DFT results

Crystal	Symmetry	System	Method	Remark	Result	observed
Au4InSb	F-43m	at 8 GPa	PBE	-	calculated VBM–CBM gap 0.00 eV	-
La2S2Te	I4/mmm	at 4 GPa	PBEsol	-	relative volume change -8.034 %	-
PbZnSSe	R3m	on the lattice of PbSnSSe	B3LYP	-	calculated VBM–CBM gap 1.42 eV	-
ZrSiO4 (zirconium orthosilicate)	F-43m, No. 216	-	PBE	-	compression modulus 103 GPa	ZrSiO4 (zircon, I41/amd): bulk modulus = 227 GPa (single crystal, linear P-V fit, static compression XRD)
NaCr3Fe2O8	R-3m, No. 166	-	r2SCAN	-	maximum local spin moment 3.950 μB	-
WMoSe4	-	sheet, +2.25% uniaxial strain along a shortest lattice vector, other dimensions held	PBE	-	E_vac − E_VBM 5.26 eV	-
TaWTiN3	Cm, No. 8	+1% [010] uniaxial strain, lateral dimensions fixed	CHGNet 0.3.0 (machine-learned potential)	-	energy difference ΔE with respect to the unstrained lattice 1.148 meV atom⁻¹; tension-positive uniaxial stress 3.394 GPa	-
Li3AgCl3Br	I4mm, No. 107	+2% [110] uniaxial strain	PBE	without LO-TO splitting	highest optical phonon frequency at Γ 280 cm⁻¹	-